compound, space group, system, theory, remark, result
LiF(100), -, "ligand transfer F* + ZrCl4 → Cl* + ZrFCl3, which hands Cl to a top Li atom (originally bonded to 5 F), 1.18 nm² cell", HSE06-D3(BJ)//r2SCAN+rVV10, not checked against measurements, adsorption energy before reaction (negative if bound) -1.30 eV; reaction energy at infinite separation of both reactants and products -0.03 eV
4H-CSi, -, "Mg–Ti defect pair (Mg_Si–Ti_Si), Si(h) and Si(k) sites, total magnetization 3 μ_B (q = +1) and 2 μ_B (q = 0)", HISS, "the spin is unsure; the pair isn't bound at some charges; such barriers missed their lab check, and real ones can be far lower", "classical activation energy for hole capture at charge 0, from the CC diagram 0.00 eV; activation barrier for capture of a hole at charge 0, Marcus model 0.00 eV"
CTa2, "P-3m1, trigonal", migration of the Cr interstitial, r2SCAN, not checked against measurements, migration energy in the (001) plane 2.92 eV; upper bound on the migration barrier for three-dimensional diffusion 4.14 eV; dissolution energy of Cr at the rate-limiting saddle point (reference: bulk chromium) 8.37 eV
wurtzite GaN, "P63mc, hexagonal", "Sc–F defect pair (Sc_Ga–F_i), charge -1, atom: Sc with 1 F at 1.97 Å and 4 N at 2.09 to 2.15 Å, part of the defect", PBEsol ΔSCF on r2SCAN geometries, "such values missed their lab check, which had only other elements", ΔEB(Sc 2p) relative to Sc_Ga (q = 0) -0.31 eV
the reaction ScBr3* + Si* → ScBr2* + SiBr* on Sc/Si-terminated ScSi(010) (axes c < a < b), -, -, harmonic transition-state theory on RPBE//rev-vdW-DF2, -, "log10(kf/s⁻¹) at 200 °C, per site at unit coverages -6.8; log10(kf/s⁻¹) at 300 °C, per site at unit coverages -3.3; log10(kf/s⁻¹) at 400 °C, per site at unit coverages -0.9"
"hydroxylated wurtzite ZnO(0001), with 5.6 bridging OH per nm²", -, "ordered monolayer of the aminosilane C12H29NSi (O-H* + R-SiMe2(NMe2) → O-SiMe2R* + HNMe2, R = octyl), coverage 2.77 molecules nm⁻², 1 per surface cell", BEEF-vdW on rev-vdW-DF2 geometries, not checked against measurements; the polar slab has an unscreened field, monolayer formation energy per molecule from the uncoated substrate and the vapor (negative values favorable) -1.07 eV
beta-Ga2O3, -, "Ca–Zr defect pair (Ca_Ga–Zr_Ga), charge state 0, at the Ga site coordinated by 6 O at 1.94–2.07 Å", r2SCAN, -, ⟨q_Bader⟩ over 3 O atoms at 3.6 Å from the defect centre -1.31 e; net Bader charge of one gallium atom located 4.1 Å from the centre of the defect 2.00 e; net Bader charge of one gallium atom located 4.2 Å from the centre of the defect 2.00 e; net Bader charge of one gallium atom located 4.6 Å from the centre of the defect 2.00 e; net Bader charge of one gallium atom located 4.7 Å from the centre of the defect 2.00 e
amorphous In-Zn mixed oxide with a molar In-to-Zn ratio of 5:1, -, "In atom (bonded to 4 O; 2.97 Å from the defect) at an O vacancy (charge +2; the missing O was bonded to 3 In; nearest metals In at 1.9 Å, In at 2.1 Å, In at 3.0 Å, In at 3.6 Å and In at 3.7 Å)", r2SCAN, "not checked against measurements; a learned potential made the glass; includes a lasting rearrangement of the glass; without the cell's charged background, about 0.2 eV higher per unit of positive charge; with the core hole its sign may differ", "initial-state contribution to the In 1s binding energy shift from the average over In atoms in the defect-free film -0.17 eV; ΔEB(In 1s, initial state) with respect to the same site in the defect-free cell -0.02 eV"
chd adsorbed on Ru(0001) precovered with 2.5 acac per nm², -, "1.59 nm² cell, acac: acetylacetonate, chd: 1,3-cyclohexadiene", rev-vdW-DF2, -, Bader charge on the adsorbate (net) -0.31 e; Δφ on adsorption -0.28 eV; top harmonic vibrational frequency of the adsorbed species 3126 cm^-1
gas-phase dissociative electron attachment e⁻ + BMe2(dmae) → BMe(dmae) + CH3⁻, -, dmae: 2-dimethylaminoethoxo, PBE0-D3(BJ)//ωB97X-D3(BJ), not checked against measurements, 0 K thermochemical threshold energy 4.01 eV
HfO4Si, "I41/amd, tetragonal", Zr-on-Si substitution, DD-RSH-CAM, the carriers may be the host's own; a charge may not be stable, "E_ZPL (electron capture, initial charge +4) 7.15 eV; lattice reorganization energy λ (e⁻ capture, initial q = +4) 2.00 eV; avg. phonon energy (e⁻ capture at q = +4) 120 meV; classical activation energy for non-radiative electron capture by a centre of charge +4 3.32 eV; emission maximum assuming radiative electron capture by a center of charge +4 5.15 eV; PL band width W(300 K) for electron capture by the +4 state 1.17 eV"
α-cristobalite SiO2(101) surface with 4.9 single silanol groups per nm², -, "band of the twist of SiH2 bonded to Cl and O (one mode per cell) at the reacting site after the step O-SiMe3* + SiH2Cl2 → O-SiH2Cl* + SiMe3Cl (earlier: SiMe3(NMe2) binds at O-H and loses NMe2 as HNMe2), simulation cell of 1.6 nm²", rev-vdW-DF2, such values missed their lab check in r2SCAN+rVV10; the product may have lower forms, harmonic vibrational frequency 713 cm^-1
C2H6(a) → 2 CH3(a) over the Al/Ru-terminated RuAl(110) facet, -, -, r2SCAN+rVV10//rev-vdW-DF2, not checked against measurements; the slab's lower magnetic state isn't used, ΔEr (each adsorbed species calculated separately) 0.00 eV
CHC* dissociation into CH* and C* on Ir(100), -, -, harmonic transition-state theory on optB88-vdW//rev-vdW-DF2, the same calculation in rev-vdW-DF2 missed its lab check on barriers, "log10(k1/s⁻¹), forward step, T = 200 °C -1.4; log10(k1/s⁻¹), forward step, T = 300 °C 1.1; log10(k1/s⁻¹), forward step, T = 400 °C 2.9; log₁₀(k_−1/s⁻¹), reverse step, per site with θ = 1 for each reacting adsorbate, T = 300 °C -3.5"
bare α-Al2O3(1-102), -, "surface Al atom (bonded to 5 O, and to S of the adsorbate; level with the adsorbate-free surface's top heavy atom) beside reacted EtSH (split into C2H5S (on Al) and H (on O)), coverage 0.82 per nm²", r2SCAN ΔSCF on r2SCAN+rVV10 geometries, "its lab check passed, but had no case like this; its calibration, in a metal, may not carry over; other products may be lower", "Al 2p3/2 binding energy (referenced to the vacuum level of the adsorbate-free surface, calibrated to one measured line) 78.91 eV"
COOH* on Si-terminated HfSi(210) (cell axes b < c < a), -, -, rev-vdW-DF2, -, shortest O–Hf bond length between adsorbate and surface 2.12 Å; shortest C–Si bond length between adsorbate and surface 1.89 Å; shortest C–Hf bond length between adsorbate and surface 2.44 Å; d_max(O-C) within the adsorbate 1.41 Å; intra-adsorbate O–H bond length 0.98 Å
"bare WC(0001), ending in W", -, "ordered monolayer of the phosphonic acid C12H27O3P (R-PO(OH)2 → RPO3H* + ½ H2, R = dodecyl), coverage 3.9 molecules nm⁻², 2 per surface cell", rev-vdW-DF2, -, gauche defect count of the molecular tails 0 per cell; mean number of surface anchoring bonds 3 per molecule; mean bond length between adsorbate O and surface W 2.26 Å
hexagonal La2O3, -, "Hf–Hf defect pair (Hf_La–Hf_La), charge +1, spin 1/2, about C1 symmetry, nucleus: Hf with 6 O at 2.10 to 2.15 Å, part of the defect, 3.96 Å from the atom with the most spin", HSE06, this charge is never the stable one; the isotropic part lacks core polarization, A_iso(¹⁷⁷Hf) 17.8 MHz; ¹⁷⁷Hf anisotropic hyperfine parameter b (A∥ = a + 2b) 0.51 MHz
"bare cubic TaN(100), distorted", -, "C atom (bonded to 3 H and Ga) of intact adsorbed GaMe3, coverage 0.65 per nm²", r2SCAN ΔSCF on r2SCAN+rVV10 geometries, "its lab check passed, but had no case like this; the thin slab distorts; the surface is metastable, as it has a lower form; the slab is probably too thin, so it may be 0.4 eV off", BE(C 1s) relative to the Fermi edge with single-line experimental calibration 284.58 eV
monoclinic O2Zr, -, "As-on-O substitution, O site surrounded by 3 Zr atoms averaging 2.09 Å away, m_tot(q = +7) = 0 μB, m_tot(q = +6) = 1 μB", DD-r2SCAN, it has rearranged away from the named sites; one charge is never the lowest (negative U); an unsure charge correction, transition level (7+/6+) above Ev 2.75 eV; transition level (7+/6+) below Ec 3.26 eV
gaseous Hf(OMe)3(NCMe), -, name: (acetonitrile)trimethoxohafnium, ωB97M-V//ωB97X-D3(BJ), not checked against measurements, EA (adiabatic) 1.47 eV
ScN, Fm-3m, "in tension along [111], other stresses relaxed", r2SCAN, this method missed its lab check; in r2SCAN an instability sets in before the peak, tensile σ_ideal (first true-stress peak) 92.7 GPa; ideal strength to Young's modulus ratio 0.220
beta-N4Si3, -, "C–Ti defect pair (C_Si–Ti_Si), charge state -3, total spin 1/2, approximate point group C1", DD-PBE0 on HSE06 geometries, -, integrated spin density summed over all C sites 0.00 electrons; integrated spin density summed over all N sites 0.06 electrons; integrated spin density summed over all Si sites 0.03 electrons; integrated spin density summed over all Ti sites 0.91 electrons
low-density amorphous structure of InGaZnO4 at 5.24 grams per cubic centimetre, -, "O atom (neighbours Ga at 1.85 Å (which has 4 O), In at 2.02 Å (5 O), In at 2.08 Å (5 O)), defect-free, melt-quenched sample 6, broadened by 1 eV, energy scale aligned to the experimental peak of ZnO", r2SCAN with a full core hole, such values missed their lab check; a learned potential made the glass, O K-edge XANES onset energy at σ = 0.25 Mb 531.76 eV; centroid energy of the O K-edge absorption spectrum between 528 and 548 eV 538.52 eV; photon energy of the 1st of 3 absorption maxima at the oxygen K edge 532.9 eV; hν at the 2nd of 3 O K-edge absorption maxima 535.8 eV; energy position of peak 3 of 3 in the O K-edge absorption spectrum 538.5 eV